Calculated properties

## AlInPt (space group F-43m), neutral vacant platinum site, pure-element reservoirs, 24-atom supercell
MACE-MPA-0 (machine-learned potential) results
defect formation energy: 2.11 eV

## CoIrSi$_{2}$ (space group P2$_{1}$)
PET-OMat-S (machine-learned potential) results
lowest zone-centre optic mode frequency (negative when imaginary): 87.55 cm-1

## Al$_{2}$GaInO$_{6}$ (space group R3)
DFT-PBE results
one-third of the trace of the high-frequency dielectric tensor: 3.987
long-wavelength refractive index n$_{∞}$ averaged over polarisation directions: 1.997
Δn (n$_{e}$ − n$_{o}$): -0.045

## Cl$_{7}$Mn$_{2}$Rb$_{3}$ (space group I4/mmm), oxygen incorporated on the chlorine sublattice (site 3 of 3), O doping level: 14.3%
DFT-PBE results
a-axis lattice constant: 5.153 Å
c: 23.98 Å
average distance from the dopant site to its 2 nearest neighbors: 1.841 Å
ΔV/V (per-atom volumes): -7.933 %

## S$_{5}$Ta$_{3}$Te (space group Cm), 2D form, 1-layer-thick film
PBE+D3(BJ) results
heat of formation: -0.92 eV atom⁻¹

## SnSb2Te4 (space group R-3m), sheet, 1 layer
r2SCAN+rVV10 results
average nearest-neighbour interatomic distance: 3.056 Å
thickness excluding van der Waals radii: 11.10 Å
a-axis lattice constant: 4.320 Å

## AsGa$_{2}$InP$_{2}$, (100) thin film, approximately 8 Å thick, indexed in the ordered unit cell, with N on the outermost As sites
DFT (LDA) results
conduction band minimum below the vacuum level: 4.42 eV

## Al$_{2}$CS (space group R3m)
r2SCAN+D3(BJ) results
calculated energy gap: 1.24 eV

## 15R-SZn, gold incorporated on the zinc sublattice (site 4 of 5), Au doping level: 20%
DFT-PBE results
remark: doubtful
total magnetic moment per cell: 0.155 μB
maximum local spin moment: 0.066 μB

## ZrTiSi4 (space group F222), (110) surface, 4.3 Å film
DFT-PBEsol results
average nearest-neighbour interatomic distance: 2.463 Å
distance between the top and bottom atomic planes of the slab: 3.001 Å
shortest interatomic distance: 2.390 Å

## 1T-HfSe$_{2}$ (space group P-3m1), 2D form, 1-layer-thick film
DFT (LDA) results
CBM effective mass: 0.30 m₀

## Ca$_{2}$O$_{8}$Ti$_{3}$ (space group C2/m)
DFT-PBEsol results
calculated energy gap: 2.81 eV

## AlI$_{4}$Na (space group Pnma), neutral vacant iodine site (site 1 of 3), pure-element reservoirs, 24-atom supercell
DFT-PBEsol results
defect formation energy: 2.73 eV

## InN$_{2}$Sc (space group P-1), neutral vacant scandium site (site 2 of 2), pure-element reservoirs, 24-atom supercell
DFT (r2SCAN) results
defect formation energy: 9.85 eV

## InN$_{5}$Sc$_{4}$(010) (space group Immm), film thickness 4.6 Å
rev-vdW-DF2 results
conduction band minimum below the vacuum level: 3.09 eV

## STeW (space group R3m), 2D form, 1-layer-thick film
PET-MAD-S 1.6+D3(BJ) (machine-learned potential) results
cleavage energy: 0.50 J m⁻²

## L12 TaCo3 (space group Pm-3m), (111) surface, 8.3 Å film
DFT-PBEsol results
density of states N(E) averaged over approximately E$_{F}$ ± 0.2 eV: 1.585 states/eV per atom

## Bi$_{3}$Th$_{5}$ (space group P6$_{3}$/mcm), tin incorporated on the bismuth sublattice, Sn doping level: 16.7%
DFT (LDA) results
density of states N(E) averaged over approximately E$_{F}$ ± 0.4 eV: 1.204 states/eV per atom

## Cs$_{2}$F$_{2}$GaH$_{4}$Li (space group C2/m)
DFT (r2SCAN) results
V/N: 16.4 Å³ per atom

## NbW$_{4}$(010) (space group Fmmm), film thickness 6.7 Å
DFT-PBE results
E$_{vac}$ − E$_{F}$: 4.43 eV

## MoSe$_{2}$, niobium incorporated on the molybdenum sublattice in a sheet, Nb doping level: 14.3%
SCAN results
E$_{vac}$ − E$_{F}$: 5.57 eV

## GaSbTe3 (space group R3m), Pb substituting for Ga, 25% Pb
rev-vdW-DF2 results
density of states N(E) averaged over approximately E$_{F}$ ± 0.4 eV: 0.423 states/eV per atom

## rock-salt HfN, tantalum incorporated on the hafnium sublattice, 1 in every 16 substituted
DFT (LDA) results
a-axis lattice constant: 4.458 Å
average distance from the dopant site to its 6 nearest neighbors: 2.234 Å
ΔV/V (per-atom volumes): -0.533 %

## BiSbSeTe$_{2}$, 2D form
DFT-PBEsol results
a-axis lattice constant: 4.203 Å
lattice parameter b: 7.296 Å
thickness excluding van der Waals radii: 7.148 Å